[DFT (LDA)] TlRhSe2 in R-3m: frequency of the lowest Γ-point optical mode (negative values denote imaginary frequencies) = 40.50 cm-1
[PET-MAD-S 1.6 (machine-learned potential)] C1 K1 N1 O1 in R3m, no. 160: frequency of the lowest Γ-point optical mode (negative values denote imaginary frequencies) = 117.0 cm-1
[PET-OMat-S (machine-learned potential)] cesium lithium molybdenum oxide (Cs₂Li₄MoO₆) in P-3m1, no. 164: frequency of the lowest Γ-point optical mode (negative values denote imaginary frequencies) = -134.0 cm-1
[EAM (force field)] Ta₅W₂ intermetallic in C2/m, no. 12: frequency of the lowest Γ-point optical mode (negative values denote imaginary frequencies) = 85.58 cm-1